With DFT (LDA), we obtain for AlNaO6Pb2 [R3] a formation energy of -1.81 eV/atom.
With hybrid DFT (HSE06), we obtain for AsBi2In5P2 [R3m] a formation energy of -0.15 eV/atom.
Calculations on CNSi2Ti4 [P-3m1] with RPA@r2SCAN (remark: doubtful: it includes the strain energy of another functional's geometry) yield a formation energy of -0.99 eV/atom.
With hybrid DFT (HSE06), we obtain for O3SeSnSr2 [Ama2] a formation energy of -2.07 eV/atom.
With DFT (r2SCAN), we obtain for Br2CaCl4CsIn [C2] a formation energy of -1.99 eV/atom.
Calculations on Ti3N2 [R3m] with r2SCAN+rVV10 yield a formation energy of -1.64 eV/atom.
Calculations on Mg2Zn2S3Te [R3m] with SevenNet-l3i5 (machine-learned potential) yield a formation energy of -0.91 eV/atom.
With PET-OMat-S (machine-learned potential), we obtain for GaAl6P4As3 [R3m] a formation energy of -0.53 eV/atom.
With mBEEF, we obtain for C6GeSi5 [P31m] a formation energy of -0.23 eV/atom.
With DFT (LDA), we obtain for In2Ga2P3As [Cmm2] (remark: doubtful: it includes the strain energy of another functional's geometry) a formation energy of -0.27 eV/atom.
Calculations on ordered Sc0.875Ga0.125N [I4/mmm] with SevenNet-l3i5+D3(BJ) (machine-learned potential) yield a formation energy of -1.87 eV/atom.
With DFT-PBEsol, we obtain for SeSn3Te2 [P-3m1] a formation energy of -0.34 eV/atom.
Calculations on Si4TiVZr2 [Pm] with hybrid DFT (HSE06) (remark: doubtful: it includes the strain energy of another functional's geometry) yield a formation energy of -0.76 eV/atom.
With PET-OMat-S (machine-learned potential), we obtain for Cd2Cs [Imma] a formation energy of -0.07 eV/atom.
With hybrid DFT (HSE06), we obtain for HfMoN4Zr2 [P-6m2] a formation energy of -1.29 eV/atom.
With hybrid DFT (HSE06), we obtain for CdCl6RbTl [P312] a formation energy of -1.25 eV/atom.
With PET-MAD-S 1.6 (machine-learned potential), we obtain for Al9CuMo2 [P312] a formation energy of -0.21 eV/atom.
Calculations on LaLu3N2Se2F2 [Cm] with DFT-PBEsol yield a formation energy of -2.33 eV/atom.
Calculations on GeLaNi [I4_1md] with PET-OMat-S (machine-learned potential) yield a formation energy of -0.73 eV/atom.
With SevenNet-l3i5 (machine-learned potential), we obtain for Bi4GeSnZn2 [I-4] a formation energy of 0.10 eV/atom.
With r2SCAN+D3(BJ)-ATM, we obtain for Au4Cd3La2Zn [C222] a formation energy of -0.59 eV/atom.
With DFT (LDA), we obtain for Ga2MnPt3 [P-3m1] (remark: not the ground state) a formation energy of -0.44 eV/atom.
Calculations on Co3PtGeSi3 [R3] with r2SCAN+rVV10 yield a formation energy of -0.32 eV/atom.
Calculations on As2Be2Bi2GeSn [C2] with AM05 (remark: doubtful: it includes the strain energy of another functional's geometry) yield a formation energy of 0.10 eV/atom.